DFT results

At the r²SCAN+U shifted to the HSE06 gap level, Tl2VF4 [I4/mmm] shows a n(0) of 1.89, an electronic part of the relative permittivity (εel) of 3.57, a n(589 nm) of 1.96, a zero-frequency electronic birefringence Δn(0) of 0.022, a double refraction for 589 nm light of 0.029 and a direct-transition absorption onset at α = 1 × 10⁴ cm⁻¹ of 2.11 eV. According to r²SCAN+U, Cs2Cu2Si8O19 [P21/m] has an occupation n_5p per Cs atom of 6.0, a normalized first moment of the occupied Cs 5p projected density of states about the VBM of -6.14 eV, an occupation n_3d per Cu atom of 9.2, a normalized first moment of the occupied Cu 3d projected density of states about the VBM of -2.91 eV, an occupation n_3p per Si atom of 0.9 and a normalized first moment of the occupied Si 3p projected density of states about the VBM of -5.22 eV.